bare Pt(111) surface, one impact of a neutral 14.3 eV Xe atom, incident at 45° from the normal, on a line that passes 0.89 Å from Pt at the top and 1.11 Å from Pt at the top, slab at 0 K, depths below the host's highest atom, negative above it / r2SCAN molecular dynamics (remark: one trajectory, not a mean) / kinetic energy of the substrate at t = 291.2 fs: 2.47 eV
bare Cu(111) surface, one impact of a neutral 5 eV H atom, incident along the normal, aimed at a point 0.1 Å from the highest Cu atom, on a line that passes 0.10 Å from Cu at the top and 1.36 Å from Cu 2.1 Å below the top, slab at 0 K, depths below the host's highest atom, negative above it / r2SCAN molecular dynamics (remark: the total energy wasn't well conserved; one trajectory, not a mean; leaves out the loss to the electrons, which may be larger) / kinetic energy of the substrate at t = 10.3 fs: 0.33 eV / kinetic energy of the substrate at t = 51 fs: 0.07 eV
bare W(100), one impact of a neutral 15 eV He atom, incident along the normal, on a line that passes 1.87 Å from W at the top and 0.60 Å from W 1.5 Å below the top, slab at 0 K, depths below the host's highest atom, negative above it / r2SCAN molecular dynamics (remark: one trajectory, not a mean) / kinetic energy of the substrate at t = 15.4 fs: 0.18 eV / kinetic energy of the substrate at t = 18 fs: 0.57 eV / kinetic energy of the substrate at t = 24.5 fs: 0.79 eV / kinetic energy of the substrate at t = 30.6 fs: 0.86 eV / kinetic energy of the substrate at t = 38.5 fs: 0.70 eV / kinetic energy of the substrate at t = 43.5 fs: 0.56 eV
Si(100)-(2×1) surface with all dimers doubly occupied by Cl (one per dimer atom), one impact of a neutral 5 eV Cl atom, incident along the normal, aimed at a point 0.1 Å from the highest Si atom, on a line that passes 0.75 Å from Cl 1.9 Å above the top and 0.10 Å from Si at the top, slab at 0 K, depths below the host's highest atom, negative above it / r2SCAN molecular dynamics (remark: one trajectory, not a mean) / kinetic energy of the substrate at t = 88.4 fs: 3.13 eV / kinetic energy of the substrate at t = 129.9 fs: 1.57 eV / kinetic energy of the substrate at t = 171.9 fs: 1.66 eV / kinetic energy of the substrate at t = 213.7 fs: 2.78 eV / kinetic energy of the substrate at t = 285.3 fs: 2.83 eV / kinetic energy of the substrate at t = 324.3 fs: 1.82 eV
clean m-HfO2(-111), one impact of a neutral 25 eV H atom, incident along the normal, on a line that passes 0.80 Å from O 1.2 Å below the top and 1.59 Å from Hf 1.2 Å below the top, slab at 0 K, depths below the host's highest atom, negative above it / r2SCAN molecular dynamics (remark: one trajectory, not a mean) / kinetic energy of the substrate at t = 31.6 fs: 0.31 eV / kinetic energy of the substrate at t = 71.7 fs: 0.66 eV
(0001)-oriented graphite, one impact of a neutral 66 eV Ar atom, incident along the normal, on a line that passes 0.70 Å from C at the top and 0.72 Å from C at the top, slab at 0 K, depths below the host's highest atom, negative above it / r2SCAN molecular dynamics (remark: one trajectory, not a mean) / kinetic energy of the substrate at t = 23.8 fs: 25.82 eV / kinetic energy of the substrate at t = 31.4 fs: 19.08 eV / kinetic energy of the substrate at t = 135.1 fs: 24.82 eV / kinetic energy of the substrate at t = 305.7 fs: 24.66 eV / kinetic energy of the substrate at t = 476.9 fs: 25.46 eV / kinetic energy of the substrate at t = 681.1 fs: 26.70 eV